Relaxed structures from a DFT study of the aqueous cleavage of the Ge-O bond of Ge(GeH3)(OH)2-OGeH3 (a cluster model of germanium's native oxide) by H2O2 (keeping its O-O bond); 3 further explicit waters

They can include metastable forms and fragments. Learned potentials proposed many of the starting structures.

The reactants' complex (3 Ge, 16 H and 8 O atoms, singlet), relaxed in B3LYP-D4 in a continuum of water:
27
pbc="F F F"
O 0.071 1.883 1.384
Ge 0.743 1.006 -0.063
O 1.627 -0.443 0.541
Ge 2.139 2.324 -1.559
O -0.771 0.356 -0.767
Ge -2.376 1.198 -0.999
O -0.002 -1.887 2.256
O -0.859 -2.885 1.665
O -1.554 0.211 2.818
O 2.058 -2.386 -1.372
O -0.724 -2.366 -0.947
H 0.738 2.401 1.863
H 1.06 -1.001 1.13
H 2.688 1.37 -2.628
H 3.27 2.946 -0.73
H 1.242 3.402 -2.18
H -3.001 0.481 -2.202
H -2.083 2.681 -1.27
H -3.186 0.991 0.291
H -0.638 -1.148 2.491
H -0.792 -2.692 0.68
H -2.393 0.183 2.331
H -1.012 0.887 2.343
H 2.029 -1.639 -0.728
H 2.311 -1.98 -2.215
H 0.215 -2.511 -1.201
H -0.802 -1.381 -0.929

The products' complex (3 Ge, 16 H and 8 O atoms, singlet), relaxed in B3LYP-D4 in a continuum of water:
27
pbc="F F F"
O -0.42 0.322 1.118
Ge -0.026 1.824 0.204
O -1.301 2.175 -0.989
Ge 0.668 3.639 1.669
O -1.11 -1.69 -0.547
Ge -1.35 -3.342 0.199
O 1.369 1.313 -0.938
O 2.627 1.32 -0.213
O -2.893 0.052 -1.558
O 2.104 -0.874 1.292
O 1.065 -1.186 -2.065
H -0.747 -0.41 0.526
H -1.878 1.395 -1.214
H -0.603 4.3 2.218
H 1.49 4.619 0.824
H 1.506 3.021 2.794
H -2.615 -3.168 1.047
H -1.535 -4.349 -0.947
H -0.105 -3.652 1.045
H 1.233 -0.288 -1.688
H 2.584 0.474 0.314
H -2.302 -0.677 -1.235
H -2.983 -0.097 -2.511
H 2.507 -0.838 2.173
H 1.182 -0.549 1.416
H 1.835 -1.714 -1.809
H -0.303 -1.621 -1.125

An intermediate (3 Ge, 16 H and 8 O atoms, singlet), relaxed in B3LYP-D4 in a continuum of water:
27
pbc="F F F"
O 0.71 1.245 -1.015
Ge -0.794 0.307 -0.476
O -0.728 1.365 1.12
Ge -3.163 0.711 -0.97
O -0.277 -1.227 0.374
Ge -0.691 -2.9 -0.213
O 0.549 -0.695 -2.905
O -0.769 -0.565 -2.294
O 1.243 2.573 2.378
O 2.139 -1.109 1.525
O 2.601 1.252 0.655
H 1.019 0.818 -1.84
H -1.494 1.176 1.681
H -3.287 2.032 -1.755
H -3.785 -0.426 -1.799
H -3.933 0.849 0.359
H -2.172 -2.925 -0.617
H 0.238 -3.26 -1.387
H -0.408 -3.79 1.009
H 0.875 -1.548 -2.563
H 1.196 3.528 2.219
H 1.233 -1.199 1.111
H 0.423 2.181 1.945
H 2.534 0.294 1.024
H 2.678 -1.811 1.127
H 2.204 1.849 1.388
H 1.86 1.272 -0.084

An intermediate (3 Ge, 16 H and 8 O atoms, singlet), relaxed in B3LYP-D4 in a continuum of water:
27
pbc="F F F"
O 0.577 -0.174 -1.022
Ge 0.616 0.832 0.502
O 0.71 2.615 0.162
Ge -0.022 -0.201 2.62
O -1.446 1.212 0.078
Ge -2.077 2.356 -1.227
O 2.94 -0.523 1.142
O 2.532 0.803 0.709
O 3.083 -1.405 -1.462
O -0.959 -2.401 -0.833
O -2.924 -0.981 0.378
H 1.467 -0.527 -1.239
H 1.632 2.917 0.193
H 1.103 0.03 3.642
H -1.33 0.426 3.128
H -0.225 -1.709 2.395
H -2.117 3.743 -0.579
H -1.106 2.269 -2.409
H -3.473 1.811 -1.562
H -0.364 -1.608 -0.904
H -0.515 -2.991 -0.206
H 3.055 -2.343 -1.711
H 3.774 -1.013 -2.018
H 3.109 -0.97 0.279
H -2.29 -1.604 -0.065
H -3.715 -0.976 -0.182
H -2.035 0.409 0.19

A reactant or product on its own (2 Ge, 6 H and 4 O atoms, singlet), relaxed in B3LYP-D4 in a continuum of water:
12
pbc="F F F"
O 0.425 2.236 -0.722
O -0.687 1.793 0.103
Ge -0.333 0.044 0.617
O -1.824 -0.28 1.562
O 0.833 0.178 1.98
Ge 0.285 -1.375 -1.273
H 0.943 2.777 -0.098
H -2.582 -0.497 0.996
H 1.749 0.03 1.695
H 1.763 -1.106 -1.578
H 0.05 -2.827 -0.839
H -0.623 -0.974 -2.442
